## HfSnO4 (space group C2/c)
DFT (PBEsol) results
static permittivity: 22.8

## Sr2HgF6 (space group Immm)
r2SCAN meta-GGA results
static permittivity: 8.2

## Na2InAlSe4 (space group I-4)
DFT (PBEsol) results
static permittivity: 8.6

## KCuCl2 (space group I-42d), biaxial ε∥ = -0.75%, (001) plane
r2SCAN meta-GGA results
static permittivity: 8.6

## Na2AgAuF8 (space group Fmmm)
r2SCAN+D3(BJ) results
static permittivity: 4.9

## Ca6HfO8 (space group Fm-3m)
r2SCAN+D3(BJ) results
static permittivity: 12.1

## AlNbO4 (aluminum niobate) (space group Pnc2)
r2SCAN meta-GGA results
static permittivity: 22.8
experiment: AlNbO4 (C2/m): static permittivity = 12 (ceramic, microwave frequency)

## YAuS2 (space group P2/m)
DFT (PBEsol) results
remark: doubtful
static permittivity: 20.1